When the (100) surface of SrAu5Zn [I-4m2] (7.1 Å film) is calculated with HSE06 (remark: doubtful: it includes the strain energy of another functional's geometry), the surface energy σ is 0.81 J m-2.
We ran r2SCAN+rVV10 on MnCoSe2 [P-4m2, no. 115] and found that its magnetic moment per atom is 1.42 Bohr magnetons per atom.
When vanadium incorporated on the Ti sublattice in Li2Ag2TiS4 [I-42m, no. 121] (sublattice concentration 1/4) is calculated with vdW-DF-C09 (remark: doubtful: it includes the strain energy of another functional's geometry), the substitution energy E_sub is 2.05 eV.
When Cs5AuO2Te [P4/mmm, no. 123] is calculated with HSE06, the calculated VBM–CBM gap is 2.22 eV.
We ran PBEsol on the neutral Sc vacancy (V_Sc) (site 1 of 2) in Sc3Pd12Sb [P4/mmm, no. 123] (32-atom supercell, elemental reference states) and found that its defect formation enthalpy ΔH_f is 5.32 eV.
When CsKCdPbO4 [P2/m, no. 10] is calculated with PBEsol, the polycrystalline longitudinal elastic wave velocity v_l is 4.170 km/s, the transverse acoustic velocity v_T in polycrystalline form is 2.135 km/s and the θ_D^el is 278.3 K.
When Ag8Sn3 [C2/m] is calculated with r2SCAN, the unit-cell edge length a is 9.381 Å, the b is 4.248 Å, the unit-cell parameter c is 10.88 Å, the density is 9.617 g cm⁻³, the mean nearest-neighbour distance is 2.941 Å and the ∠(a, c) of the conventional cell is 103.9 deg.
When the ZrAg4(110) surface [I4/m, no. 87] (18.5 Å thick) is calculated with v2-sregTM, the density of states within about 0.2 eV of the Fermi energy is 0.383 states/eV per atom.